Simulation summary

Q: What does rev-vdW-DF2 give for cyclo[C(CH2CH3)CH2CHCHCHCH](ads) on Mo(111)?
A: The shortest C-Mo distance (adsorbate C, surface Mo) is 2.27 Å, the shortest H-Mo distance (adsorbate H, surface Mo) is 2.06 Å, the maximum C–C bond distance in the adsorbate is 1.53 Å and the r(C–H) within the adsorbate is 1.16 Å.